When a surface Mg atom (bonded to 5 O; 2.2 Å below the adsorbate-free surface's top heavy atom) beside the adsorbed product of the step SiMe3(NMe2) → SiMe3* + NMe2* on MgO(100) (clean surface) (surface concentration Γ = 0.71 nm⁻²) is calculated with r2SCAN ΔSCF on r2SCAN+rVV10 geometries (remark: its lab check passed, but had no case like this; its calibration, in a metal, may not carry over; the product may have lower forms), the core-level Mg 2p3/2 binding energy (from the vacuum level of the adsorbate-free surface, calibrated to one measured line) is 53.58 eV.